## Se vacancy with added 2 H near the interface of amorphous Al2O3 on monolayer WSe2, 1.6 Å inside the WSe₂ monolayer, measured from interface 1
HSE06+D3(BJ) results
remark: one site in one model; this method missed its lab check
one third of the trace of the 183W hyperfine tensor A, atom with the most spin, charge state -3: -44.0 MHz